Computed values

crystal, space group, case, functional, remark, result
hafnium zirconium niobium nitride (HfZr₃NbN₅), I4mm, -, DFT-LDA, doubtful, density of states within about 0.2 eV of the Fermi energy 0.345 states/eV per atom
Co2Pt, Pnma, "(100) surface, 5.1 Å film", hybrid DFT (HSE06), "doubtful: the cells may be in different spin or electronic states, so their differences needn't come from the stated change", density of states within about 0.2 eV of the Fermi energy 0.325 states/eV per atom; spin polarization near the Fermi level -0.35 %; maximum local spin moment 2.307 μ_B
intermetallic RhNiCu₂, I4̄m2, -, DFT (PBEsol), -, density of states within about 0.2 eV of the Fermi energy 1.101 states/eV per atom; ⟨vF⟩ 1.796 10⁵ m/s; spin polarization near the Fermi level -43.60 %; isotropic shear modulus μ (Hill approximation) 75.35 GPa; VRH Young's modulus 201.8 GPa; second-order elastic constant C11 264.8 GPa
intermetallic Ti₅Ni₇, P3̄m1, "(101̄0) surface, slab thickness = 12.4 Å", r²SCAN+rVV10, -, density of states within about 0.2 eV of the Fermi energy 1.181 states/eV per atom
vanadium hafnium niobium carbide (VHf₃NbC₅), Imm2, "(010) surface, slab thickness = 9.0 Å", DFT (PBEsol), -, density of states within about 0.2 eV of the Fermi energy 0.234 states/eV per atom
MnFe2Al3, -, "(101) film, about 8 Å thick ({310} on the underlying cubic axes), with Ga for the outermost Al", DFT (PBEsol), -, density of states within about 0.2 eV of the Fermi energy 1.088 states/eV per atom; maximum local spin moment 2.781 μ_B
CaPdNiAl5, Imm2, "(100) surface, 9.8 Å film", DFT (r2SCAN), -, density of states within about 0.2 eV of the Fermi energy 0.492 states/eV per atom
intermetallic Mn₅Fe₂, C2/c, "(001) surface, slab thickness = 15.6 Å", DFT (PBEsol), doubtful, density of states within about 0.2 eV of the Fermi energy 1.194 states/eV per atom; spin polarization near the Fermi level 1.78 %; maximum local spin moment 2.912 μ_B
Co2Cu3Al2, R3m, "(11-20) surface, 6.5 Å film", r²SCAN+rVV10, -, density of states within about 0.2 eV of the Fermi energy 0.437 states/eV per atom; maximum local spin moment 2.111 μ_B
ZnAl3, C2/m, "(010) surface, 7.0 Å film", hybrid DFT (HSE06), -, density of states within about 0.2 eV of the Fermi energy 0.365 states/eV per atom
Z-phase TaCrN, P4/nmm, "(100) surface, slab thickness = 4.5 Å", DFT (PBEsol), doubtful, density of states within about 0.2 eV of the Fermi energy 0.744 states/eV per atom; spin polarization near the Fermi level 14.38 %; maximum local spin moment 2.057 μ_B
MoCo3, Pmmn, "(100) surface, 8.0 Å film", DFT (r2SCAN), doubtful, density of states within about 0.2 eV of the Fermi energy 0.843 states/eV per atom; spin polarization near the Fermi level -15.43 %; maximum local spin moment 1.521 μ_B
cobalt nickel selenide (CoNi₂Se₄), C2/m, "(010) surface, slab thickness = 9.0 Å", DFT (r2SCAN), -, density of states within about 0.2 eV of the Fermi energy 0.483 states/eV per atom
intermetallic SrCaAg, C2/m, "(001) surface, slab thickness = 21.7 Å", DFT (PBEsol), -, density of states within about 0.2 eV of the Fermi energy 0.781 states/eV per atom
manganese boride (Mn₃B₂), P4/mbm, "(101) surface, slab thickness = 5.1 Å", HISS, -, density of states within about 0.2 eV of the Fermi energy 0.237 states/eV per atom; spin polarization near the Fermi level 4.52 %; maximum local spin moment 3.877 μ_B
NbW3Mo8, Cmmm, "(010) surface, 9.4 Å film", BEEF-vdW, -, density of states within about 0.2 eV of the Fermi energy 0.749 states/eV per atom